Computed values

transition-state theory on optB88-vdW//r²SCAN+rVV10 run on hydroxylated monoclinic ZrO2(-111), with 4.5 bridging OH per nm², reaction C4H9O2* + H2O → C4H10O2 + OH* at a full inhibitor layer of butanal (bound by butanal + H* → C4H9O*; 3.0 per nm²), 1.33 nm² cell, gas at 10 Pa (remark: r2SCAN+rVV10 missed its lab check on layers' densities and losses; a higher saddle may lie on the way) finished: common logarithm of the net per-site reaction rate in s⁻¹ at 150 °C, competition from other reactions ignored = -12.0, common logarithm of the net per-site reaction rate in s⁻¹ at 250 °C, competition from other reactions ignored = -7.2, common logarithm of the net per-site reaction rate in s⁻¹ at 350 °C, competition from other reactions ignored = -4.9, common logarithm of the net per-site reaction rate in s⁻¹ at 450 °C, competition from other reactions ignored = -3.3